DFT results

crystal & symmetry & theory & remark & energy of mixing from Ir and Ag in the Fm-3m structure [meV/atom] \\
\hline
Ag₃Ir & Pm3̄m & WC & doubtful: it includes the strain energy of another functional's geometry & 413.7 \\
AgIr₃ & Pm3̄m & WC & doubtful: it includes the strain energy of another functional's geometry & 475.5 \\
AgIr & P4/mmm & TPSS & doubtful: the cell and its end members may not have kept one structure & 557.5 \\